Calculations on TlMnLaMoO6 in F-43m, #216 with DFT (PBE) yield a density ρ of 7.671 g/cm^3, an average nearest-neighbor distance of 2.138 Å, a cell length a of 7.995 Å and a mean bond length between the Mn site and its 6 nearest neighbours of 2.042 Å. Calculations on ordered Sn0.5Ge0.5C4 in R3m, #160 with DFT (PBE) yield a density ρ of 5.384 g/cm^3, an average nearest-neighbor distance of 1.662 Å, a cell length a of 2.767 Å, a c-axis length of 40.10 Å and a mean bond length between the C site and its 4 nearest neighbours of 1.776 Å. With DFT (PBEsol), we obtain for TaNbMo6 in P4/mmm a density ρ of 10.88 g/cm^3, an average nearest-neighbor distance of 2.630 Å, a cell length a of 3.719 Å, a c-axis length of 9.371 Å and a mean bond length between the Mo site and its 12 nearest neighbours of 2.871 Å. With DFT-LDA, we obtain for TiGe3C4 in P3m1 a density ρ of 5.458 g/cm^3, an average nearest-neighbor distance of 1.967 Å, a cell length a of 3.232 Å, a c-axis length of 10.56 Å and a mean bond length between the Ge site and its 4 nearest neighbours of 1.972 Å. Calculations on AsPS3 in C2/m, #12 with PBE+D3(BJ) yield a density ρ of 3.450 g/cm^3, an average nearest-neighbor distance of 2.283 Å, a cell length a of 13.00 Å, a length of lattice vector b of 3.466 Å, a c-axis length of 8.666 Å and a conventional unit-cell parameter β of 95.00 deg. With DFT (PBEsol), we obtain for hafnium molybdenum nitride (HfMo2N3) in P-3m1, #164 a density ρ of 11.02 g/cm^3, an average nearest-neighbor distance of 2.186 Å and a cell length a of 2.892 Å. With DFT (PBE), we obtain for KNbO3 in P4mm a density ρ of 4.453 g/cm^3, an average nearest-neighbor distance of 2.099 Å, a cell length a of 3.994 Å, a c-axis length of 4.207 Å and a shortest Nb–X distance (X any atom) of 1.838 Å. Experiment gives it a = 3.997, c = 4.063 Å (tetragonal). Experiment gives KNbO3 (distorted perovskite, Amm2) a density of 4.62 g/cm³. With rev-vdW-DF2, we obtain for PbSiC2 in P-3m1 a density ρ of 7.413 g/cm^3, an average nearest-neighbor distance of 2.001 Å, a cell length a of 3.351 Å, a c-axis length of 11.94 Å and a mean bond length between the Pb site and its 3 nearest neighbours of 2.268 Å. Calculations on HfPtS2Se2 in C2/m, #12 with PBE+D3(BJ) yield a density ρ of 7.825 g/cm^3, an average nearest-neighbor distance of 2.488 Å, a length of lattice vector b of 3.664 Å, a c-axis length of 6.016 Å, a conventional unit-cell parameter β of 112.4 deg and a mean bond length between the Hf site and its 6 nearest neighbours of 2.586 Å. Calculations on B20 manganese monosilicide (ε_[110] = +3%, uniaxial) with DFT (PBE) yield a density ρ of 5.840 g/cm^3, an average nearest-neighbor distance of 2.299 Å, a shortest Si nearest-neighbour distance of 2.279 Å, a maximum first-shell bond length around silicon of 2.883 Å and a strain averaged over the two transverse directions of -0.639 %. When unstrained MnSi (P213) is measured, the density is 5.9 g/cm³ (288 K). Calculations on barium zirconium hafnium oxide (Ba2ZrHfO6) in P4/mmm, #123 with DFT (PBEsol) yield a density ρ of 7.362 g/cm^3, an average nearest-neighbor distance of 2.249 Å, a cell length a of 4.164 Å, a c-axis length of 8.330 Å and a mean bond length between the Hf site and its 6 nearest neighbours of 2.077 Å. With DFT (PBE), we obtain for Sr2SmIn in Fm-3m a density ρ of 4.791 g/cm^3, an average nearest-neighbor distance of 3.673 Å, a cell length a of 8.484 Å and a mean bond length between the Sm site and its 8 nearest neighbours of 3.673 Å.